First-principles data

(001) B20 CoGe surface, 9.3 Å film by DFT (PBE) → surface energy 1.29 J/m²
CuPt-ordered InAlP2 (R3m), (11-20) surface, 8.1 Å film by DFT (PBE) → surface energy 0.66 J/m²
(110) bcc Ta surface, 9.3 Å film by DFT (PBEsol) → surface energy 2.60 J/m²; vs measured: Ta (bcc, Im-3m): mean surface energy 2.9 J/m² (best value, extrapolated to 0 K)
(11-20) HfWN2 surface (P-6m2, No. 187), 7.3 Å film by DFT-LDA → surface energy 2.86 J/m²